We ran DFT (LDA) on A-type lanthanum sesquioxide (+2% biaxial strain in the (11-20) plane, other dimensions held) and found that its energy relative to the unstrained structure is 11.00 meV per atom and its average in-plane stress (tensile positive) is 5.234 GPa. We ran r²SCAN+D3(BJ) on C2N2S (Pbca) (+1% biaxial strain in the (100) plane) and found that its energy relative to the unstrained structure is 0.220 meV per atom and its average in-plane stress (tensile positive) is 0.215 GPa. We ran DFT (LDA) on CuAuSn (I4/mmm) (+2% biaxial strain in the (001) plane) (remark: doubtful) and found that its energy relative to the unstrained structure is 4.295 meV per atom. We ran MACE-MPA-0 (machine-learned potential) on Ni2AgCuAl6 (P3m1) (+4.5% shear strain between [0001] and [11-20]) and found that its energy relative to the unstrained structure is 5.650 meV per atom and its σ_shear is 2.665 GPa. We ran MEAM (force field) on MnFe14Co (Cmmm) (-1% uniaxial strain along [100]) and found that its energy relative to the unstrained structure is 0.483 meV per atom and its uniaxial normal stress (compression negative) is -1.337 GPa. We ran CHGNet 0.3.0 (machine-learned potential) on Zr5Te4 (I4/m) (-4.5% biaxial strain in the (001) plane) and found that its energy relative to the unstrained structure is 20.42 meV per atom and its average in-plane stress (tensile positive) is -2.625 GPa. When Pb3Si3N8 (P-6) (+0.8% biaxial strain in the (0001) plane) is calculated with DFT-r2SCAN, the energy relative to the unstrained structure is 1.094 meV per atom and the average in-plane stress (tensile positive) is 1.905 GPa. When Sc3Zn4Si4 (Immm) (-2.4% uniaxial strain along [010]) is calculated with PET-OMAD-S (machine-learned potential), the energy relative to the unstrained structure is 2.789 meV per atom and the uniaxial normal stress (compression negative) is -2.385 GPa. When Rb4HfSe4 (I-42m) (+2.25% biaxial strain in the (001) plane) is calculated with MACE-MPA-0 (machine-learned potential), the energy relative to the unstrained structure is 4.235 meV per atom and the average in-plane stress (tensile positive) is 0.589 GPa. When CuZr (Cm) (-3% uniaxial strain along [001]) is calculated with MEAM (force field), the energy relative to the unstrained structure is 7.782 meV per atom and the uniaxial normal stress (compression negative) is -4.883 GPa. When CsRbLi2Br4 (Imm2) (+1.2% shear strain between [100] and [010]) is calculated with DFT-r2SCAN, the energy relative to the unstrained structure is 0.076 meV per atom and the σ_shear is 0.065 GPa. We ran DFT-PBEsol on chalcopyrite zinc germanium diphosphide (I-42d) (+3% uniaxial strain along [110], other dimensions held) and found that its energy relative to the unstrained structure is 8.131 meV per atom and its uniaxial normal stress (compression negative) is 4.430 GPa. We ran PET-MAD-S 1.6 (machine-learned potential) on Sc5Sb4S (Immm) (-0.8% uniaxial strain along [010]) and found that its energy relative to the unstrained structure is 0.771 meV per atom and its uniaxial normal stress (compression negative) is -1.269 GPa. When GaAlSe2 (I4/mcm) (+0.5% biaxial strain in the (001) plane) is calculated with SCAN+rVV10, the energy relative to the unstrained structure is 0.115 meV per atom and the average in-plane stress (tensile positive) is 0.330 GPa. When Heusler NbCo2Al (Fm-3m) (-0.5% uniaxial strain along [001]) is calculated with PET-OMat-S (machine-learned potential), the energy relative to the unstrained structure is 0.228 meV per atom and the uniaxial normal stress (compression negative) is -1.129 GPa. When Al4Ni3Ag (P-4m2) (+1.6% uniaxial strain along [001], other dimensions held) is calculated with EAM (force field), the energy relative to the unstrained structure is 1.613 meV per atom and the uniaxial normal stress (compression negative) is 2.175 GPa. When RuGa2 (Fddd) (+1% biaxial strain in the (001) plane) is calculated with DFT-PBEsol, the energy relative to the unstrained structure is 2.292 meV per atom and the average in-plane stress (tensile positive) is 2.942 GPa. We ran PET-OMat-S (machine-learned potential) on Na4AlGaF10 (C2/m) (+1.8% shear strain between [100] and [010]) and found that its energy relative to the unstrained structure is 0.225 meV per atom and its σ_shear is 0.303 GPa. We ran DFT-r2SCAN on Ba3Mg2Cu2Bi4 (P-3m1) (+2% biaxial strain in the (0001) plane) and found that its energy relative to the unstrained structure is 6.611 meV per atom and its average in-plane stress (tensile positive) is 1.679 GPa. We ran r²SCAN+D3(BJ) on C14H14N4O6 (P-1) (-1.5% uniaxial strain along [100]) and found that its energy relative to the unstrained structure is 0.091 meV per atom and its uniaxial normal stress (compression negative) is -0.203 GPa. When K6AsBi (P-6m2) (+1% biaxial strain in the (10-10) plane, other dimensions held) is calculated with SevenNet-l3i5 (machine-learned potential), the energy relative to the unstrained structure is 0.661 meV per atom and the average in-plane stress (tensile positive) is 0.244 GPa. We ran MACE-MPA-0 (machine-learned potential) on LaF3 (P63/mmc) (+2% uniaxial strain along [0001]) and found that its energy relative to the unstrained structure is 3.497 meV per atom and its uniaxial normal stress (compression negative) is 3.871 GPa. When fcc metallic silver (-1.5% biaxial strain in the (111) plane) is calculated with DFT-HSE06 (remark: doubtful: the k-mesh, or the interpolation on it, may be too coarse), the energy relative to the unstrained structure is 1.496 meV per atom and the average in-plane stress (tensile positive) is -1.641 GPa. We ran DFT-PBEsol on SbAs3Te6 (P21/m) (+3.6% biaxial strain in the (001) plane) and found that its energy relative to the unstrained structure is 8.707 meV per atom and its average in-plane stress (tensile positive) is 1.365 GPa.